DFT results

## palladosilicide (palladium silicide), (10-10) slab, 5.6 Å thin film
DFT (PBEsol) results
mean nearest-neighbour distance: 2.390 angstrom
distance between the top and bottom atomic planes of the slab: 4.146 angstrom
closest atom–atom distance: 2.378 angstrom

## GaCuSTe(11-20) surface [R3m], 4.0 Å thin film
PBE+D3(BJ) results
CBM depth below vacuum: 3.64 eV

## Sn3SiGe4 [P3m1], antimony on the germanium site (Sb_Ge) (next to 1 Ge and 3 Si), Sb doping level: 25%
DFT (PBEsol) results
theoretical energy gap between occupied and unoccupied states: 0.000 eV

## Ga2AlInAs3Sb [Cm]
SevenNet-l3i5+D3(BJ) (machine-learned potential) results
cell volume per atom: 25.9 Å³/atom

## Sn3PbS2Se2, sheet
DFT (PBEsol) results
mixing energy relative to isostructural Sn2SSe and Pb2SSe sheets: 6.387 meV/atom

## Cd5S3SeTe [R3m], iodine on the tellurium site (I_Te), substituted fraction x = 1/4
DFT (PBEsol) results
substitution energy: 0.15 eV

## C15 Ir2Y [Fd-3m], neutral vacancy on the yttrium sublattice (V_Y), Y-rich case, periodic cell with 24 atoms
PET-OMAD-S (machine-learned potential) results
formation energy E_f: 3.76 eV

## CoNi [R-3m], (11-20) surface, 6.1 Å film
r2SCAN+rVV10 results
electron work function: 4.47 eV

## GaInAl2P4 [Pm]
GFN1-xTB (tight binding) results
cell volume per atom: 22.7 Å³/atom

## Ni3Pt2 [C2/m]
vdW-DF-cx results
theoretical energy gap: 0.00 eV

## B2 LiMg [Pm-3m]
AM05 results
bulk modulus K: 27 GPa

## ditungsten carbide [P-31m], neutral hydrogen interstitial (H_i), 27-atom supercell
SCAN results
mean density of states in a window of roughly ±0.4 eV centred on E_F: 0.516 states/eV per atom

## GaTi2As3 [P-6m2], neutral vacancy on the arsenic sublattice (V_As) (6-fold site), 24 atoms per supercell, pure elements as reference
DFT (PBEsol) results
remark: doubtful: it includes the strain energy of another functional's geometry
formation energy E_f: 3.52 eV

## o-hafnia [Pca21], neutral vacancy on the oxygen sublattice (V_O) (4-fold site), Hf-rich case, periodic cell with 24 atoms
PET-OMAD-S (machine-learned potential) results
formation energy E_f: 1.41 eV

## W2CuAl5 [Cmmm], Li substituting for Cu, under +1.6% of biaxial strain in the (110) plane, 1 in 4
PET-OMat-S (machine-learned potential) results
substitution energy: 0.15 eV

## chalcostibite copper antimony disulfide(010) surface [Pnma], 9.6 Å thin film
PBE+D3 results
remark: doubtful: it includes the strain energy of another functional's geometry
γ_surf: 0.50 J/m2